First-principles data

We ran DFT-r2SCAN on the (010) surface of Y2CuAl3 (space group No. 8) (4.4 Å slab) and found that its mean distance to the nearest neighbour is 2.659 Å, its distance between the film's outermost nuclei is 2.474 Å and its shortest distance between two atoms is 2.433 Å.

When the (100) surface of Cr3Rh4 (space group No. 139) (5.3 Å slab) is calculated with DFT-r2SCAN (remark: doubtful: the cells may differ in a second way, such as a distortion that only some of them made, so their differences needn't come from the stated change), the mean distance to the nearest neighbour is 2.304 Å, the distance between the film's outermost nuclei is 5.306 Å and the shortest distance between two atoms is 2.038 Å.

When the (10-10) surface of HfPtGe (space group No. 189) (17.4 Å slab) is calculated with DFT-r2SCAN, the mean distance to the nearest neighbour is 2.601 Å, the distance between the film's outermost nuclei is 16.20 Å and the shortest distance between two atoms is 2.479 Å.

We ran DFT-PBEsol on the (110) surface of Ti5CrRh4 (space group No. 123) (4.2 Å slab) and found that its mean distance to the nearest neighbour is 2.498 Å, its distance between the film's outermost nuclei is 2.283 Å and its shortest distance between two atoms is 2.331 Å.

We ran DFT-r2SCAN on the (110) surface of Heusler TiCu2Al (4.2 Å slab) and found that its mean distance to the nearest neighbour is 2.530 Å, its distance between the film's outermost nuclei is 2.467 Å and its shortest distance between two atoms is 2.481 Å.

We ran DFT-PBEsol on a thin film exposing the (001) face of Ni4ZnO5 (~7 Å thick ({110} of the parent cubic lattice), outermost Ni replaced by Fe) and found that its mean distance to the nearest neighbour is 2.042 Å, its height between the outermost atoms is 6.016 Å and its distance from a replaced site to the nearest atom of the rest of the film is 2.042 Å.

We ran DFT-r2SCAN on the (100) surface of TaVSi (space group No. 129) (8.8 Å slab) and found that its mean distance to the nearest neighbour is 2.518 Å, its distance between the film's outermost nuclei is 7.314 Å and its shortest distance between two atoms is 2.466 Å.

We ran DFT-r2SCAN on the (11-20) surface of AuGa (space group P63/mmc) (5.8 Å film) and found that its mean distance to the nearest neighbour is 2.578 Å, its distance between the film's outermost nuclei is 3.701 Å and its shortest distance between two atoms is 2.575 Å.

We ran DFT-r2SCAN on the (110) surface of half-Heusler MgPdSb (space group F-43m) (15.5 Å film) and found that its mean distance to the nearest neighbour is 2.674 Å, its distance between the film's outermost nuclei is 13.50 Å and its shortest distance between two atoms is 2.581 Å.

When the (110) surface of tetragonal silver gallium disulfide (16.0 Å slab) is calculated with DFT-PBEsol, the mean distance to the nearest neighbour is 2.313 Å, the distance between the film's outermost nuclei is 15.00 Å and the shortest distance between two atoms is 2.168 Å.

We ran DFT-r2SCAN on the (001) surface of Pt4Sn (space group Imma) (22.0 Å film) and found that its mean distance to the nearest neighbour is 2.726 Å, its distance between the film's outermost nuclei is 20.63 Å and its shortest distance between two atoms is 2.672 Å.

When the (100) surface of Cs2HfCl4Br2 (space group No. 12) (12.7 Å slab) is calculated with DFT-HSE06, the mean distance to the nearest neighbour is 2.746 Å, the distance between the film's outermost nuclei is 10.91 Å and the shortest distance between two atoms is 2.444 Å.

When the (10-10) surface of UOs2 (space group P63/mmc) (4.7 Å film) is calculated with DFT-r2SCAN, the mean distance to the nearest neighbour is 2.467 Å, the distance between the film's outermost nuclei is 3.135 Å and the shortest distance between two atoms is 2.380 Å.

We ran DFT-HSE06 on the (11-20) surface of Ba2AuP (space group No. 166) (9.3 Å slab) and found that its mean distance to the nearest neighbour is 3.126 Å, its distance between the film's outermost nuclei is 6.774 Å and its shortest distance between two atoms is 3.044 Å.

We ran DFT-r2SCAN on the (11-20) surface of ScAuIn (space group No. 187) (9.3 Å slab) and found that its mean distance to the nearest neighbour is 2.815 Å, its distance between the film's outermost nuclei is 8.020 Å and its shortest distance between two atoms is 2.699 Å.

When the (10-10) surface of IrGa2 (space group No. 189) (12.3 Å slab) is calculated with DFT-r2SCAN, the mean distance to the nearest neighbour is 2.532 Å, the distance between the film's outermost nuclei is 10.66 Å and the shortest distance between two atoms is 2.477 Å.